ZrTaCoNi3 (R3m) was studied in GGA-PBEsol, where its density of states within about 0.4 eV of the Fermi energy equals 1.141 states/eV per atom.
Ge2 In1 Mg1 Pd8 Pt2 (I4/mmm) ((001) biaxial strain, ε = +3.6%) was studied in MS-B86bl, where its density of states within about 0.4 eV of the Fermi energy equals 0.625 states/eV per atom.
Mn2 Pd5 Si1 (Pbam) was studied in r²SCAN (remark: not the ground state), where its density of states within about 0.4 eV of the Fermi energy equals 0.308 states/eV per atom, its DOS spin polarization near E_F equals 8.35 % and its largest on-site spin moment equals 4.226 μ_B.
As6 La5 Sc1 (C2/m) was studied in optB88-vdW, where its density of states within about 0.4 eV of the Fermi energy equals 0.162 states/eV per atom.
Within WC, Co6 Fe5 Ga1 (Cmmm) (under +2.25% shear between [001] and [010]) is found to have a density of states within about 0.4 eV of the Fermi energy of 0.779 states/eV per atom, a DOS spin polarization near E_F of -57.25 % and a largest on-site spin moment of 2.740 μ_B.
Within HLE17, In3 Mg2 Mn1 S8 (R-3m) (pressurized to 0.5 GPa) is found to have a density of states within about 0.4 eV of the Fermi energy of 0.164 states/eV per atom, a DOS spin polarization near E_F of 94.67 % and a largest on-site spin moment of 4.227 μ_B.
Ga1 Mg2 O8 Ti3 (R-3m) was studied in r²SCAN, where its density of states within about 0.4 eV of the Fermi energy equals 0.336 states/eV per atom, its DOS spin polarization near E_F equals 85.84 % and its largest on-site spin moment equals 0.832 μ_B.
Fe1 Mn1 Ni9 Pt1 (P4mm) ((001) biaxial strain, ε = -2.4%) was studied in GGA-PBEsol, where its density of states within about 0.4 eV of the Fermi energy equals 1.202 states/eV per atom, its DOS spin polarization near E_F equals -26.83 %, its largest on-site spin moment equals 3.128 μ_B, its strain energy equals 12.13 meV atom⁻¹ and its mean in-plane stress (negative in compression) equals -7.798 GPa.
Ag1 Co2 Cu1 (Cm) was studied in GGA-PBEsol, where its density of states within about 0.4 eV of the Fermi energy equals 0.829 states/eV per atom, its DOS spin polarization near E_F equals -54.07 %, its largest on-site spin moment equals 1.613 μ_B and its energy per atom referenced to the P4mm atomic arrangement equals 6.402 meV atom⁻¹.
Mo2 Nb2 Ta1 W6 (Cm) (-3% (100) biaxial strain, out-of-plane dimension fixed) was studied in r2SCAN+SOC, where its density of states within about 0.4 eV of the Fermi energy equals 0.399 states/eV per atom.
Within HSE, Co2 Cu1 V1 Zr2 (P-1) is found to have a density of states within about 0.4 eV of the Fermi energy of 0.697 states/eV per atom.
Within TASK, Br2 Cr1 F1 Ga1 (P4/mmm) (AFM, alternating (001) planes) is found to have a density of states within about 0.4 eV of the Fermi energy of 0.117 states/eV per atom and a largest on-site spin moment of 3.886 μ_B.
Within rVV10, C24H12Cl4N4O2S8 (P-1) (at 0.5 GPa) is found to have a density of states within about 0.4 eV of the Fermi energy of 0.079 states/eV per atom.
Within r2SCAN+SOC, Ga3 Y1 (I4/mmm) is found to have a density of states within about 0.4 eV of the Fermi energy of 0.457 states/eV per atom.
Within GGA-PBEsol, Al2 Cr1 Ge1 (I4/mmm) is found to have a density of states within about 0.4 eV of the Fermi energy of 0.572 states/eV per atom and a largest on-site spin moment of 2.051 μ_B.
Within TM, Cu3AsSe4 (Pmm2) is found to have a density of states within about 0.4 eV of the Fermi energy of 0.534 states/eV per atom.
Fe6 Ge4 Si2 Ti1 (P6/mmm) (+1.5% axial strain in the [1-100] direction) was studied in HSE (remark: doubtful: the run may have ended in a false, metastable or unconverged electronic or spin state), where its density of states within about 0.4 eV of the Fermi energy equals 0.314 states/eV per atom and its largest on-site spin moment equals 2.691 μ_B.
Within GGA-PBEsol, Ag2 Au3 Cu4 Sn3 (P3m1) is found to have a density of states within about 0.4 eV of the Fermi energy of 0.251 states/eV per atom.
Within GGA-PBEsol, WHf3S4Se4 (R3m) is found to have a density of states within about 0.4 eV of the Fermi energy of 0.368 states/eV per atom.
Within LDA, Nb1 Ta6 W5 (Immm) ((001) biaxial strain, ε = -0.5%) is found to have a density of states within about 0.4 eV of the Fermi energy of 0.858 states/eV per atom.
Within GGA-PBEsol, B5 C1 Si4 Ti10 (Pm) (+0.5% axial strain in the [100] direction) is found to have a density of states within about 0.4 eV of the Fermi energy of 0.489 states/eV per atom, a strain energy of 0.093 meV atom⁻¹ and a stress along the uniaxial loading direction (positive for tension) of 0.738 GPa.
Within N12, Ag2 Al9 Cu4 (C2/m) (+1.5% axial strain in the [010] direction) is found to have a density of states within about 0.4 eV of the Fermi energy of 0.327 states/eV per atom, a strain energy of 1.138 meV atom⁻¹ and a stress along the uniaxial loading direction (positive for tension) of 1.802 GPa.
Within optB86b-vdW, B1 C3 Co8 (C2/m) (spin-polarized, FM) is found to have a density of states within about 0.4 eV of the Fermi energy of 1.107 states/eV per atom, a DOS spin polarization near E_F of -1.31 % and a largest on-site spin moment of 0.017 μ_B.
Mo1 Ta2 W9 (P-3m1) ((11-20) biaxial strain, ε = -0.8%) was studied in GGA-PBEsol, where its density of states within about 0.4 eV of the Fermi energy equals 0.394 states/eV per atom, its strain energy equals 3.402 meV atom⁻¹ and its mean in-plane stress (negative in compression) equals -4.246 GPa.
Within GGA-PBEsol, Mn1 Pb4 (Fmmm) ((001) biaxial strain, ε = +2%) (remark: not the ground state; doubtful: the average over energy may be far from the value at the Fermi level itself, and can even change the other way) is found to have a density of states within about 0.4 eV of the Fermi energy of 0.673 states/eV per atom.
titanium aluminum carbide 312 MAX phase ((11-20) biaxial strain, ε = -3%) was studied in TM, where its density of states within about 0.4 eV of the Fermi energy equals 0.304 states/eV per atom, its strain energy equals 30.00 meV atom⁻¹ and its mean in-plane stress (negative in compression) equals -12.95 GPa.
Within r2SCAN+rVV10, Ge2 Pt7 Si2 (P3m1) (fixed Ir7Ge2Si2 cell) is found to have a density of states within about 0.4 eV of the Fermi energy of 0.311 states/eV per atom.
N6 S2 Te1 Ti6 (P-31m) was studied in GGA-PBEsol, where its density of states within about 0.4 eV of the Fermi energy equals 0.177 states/eV per atom, its G_VRH equals 68.64 GPa, its Hill-averaged Young's modulus equals 180.6 GPa, its elastic stiffness c11 equals 266.5 GPa, its elastic stiffness c12 equals 155.7 GPa and its elastic stiffness c13 equals 97.87 GPa.
Within r²SCAN, Nb1 Ru3 Ta1 (Cmcm) is found to have a density of states within about 0.4 eV of the Fermi energy of 0.631 states/eV per atom.
Mo8 Nb2 Ta1 (C2/m) (+2% (001) biaxial strain, out-of-plane dimension fixed) was studied in r2SCAN+SOC, where its density of states within about 0.4 eV of the Fermi energy equals 0.508 states/eV per atom.
Cu1 Ni2 Ti5 (P42/mmc) was studied in r2SCAN+rVV10, where its density of states within about 0.4 eV of the Fermi energy equals 1.449 states/eV per atom and its energy per atom referenced to the I4/mmm atomic arrangement equals -2.712 meV atom⁻¹.
Within optPBE-vdW, güggenite (MgCu2O3) (-0.5% axial strain in the [100] direction) (remark: doubtful: the average over energy may be far from the value at the Fermi level itself, and can even change the other way) is found to have a density of states within about 0.4 eV of the Fermi energy of 0.386 states/eV per atom.